Formula, Symmetry, Method, Remark, E_f [eV/atom]
ZrPdSi, P-62m, PET-OMat-S (machine-learned potential), -, -1.0
LuMn2Ge2, I4/mmm, DFT-r2SCAN, -, -0.5
BiNi8CuSn2, P3m1, DFT-PBEsol, -, 0.0
La2PdAuO6, R-3, SevenNet-l3i5 (machine-learned potential), -, -1.8
MoInOF2, P4/mmm, vdW-DF-cx, -, -1.7
Ag2Se3, Immm, AM05, doubtful: it includes the strain energy of another functional's geometry, 0.1
VTi2Pt2S10, P-3m1, SCAN+rVV10, doubtful: it includes the strain energy of another functional's geometry, -1.1
TiMo3, Fm-3m, RPA@r²SCAN, -, -0.1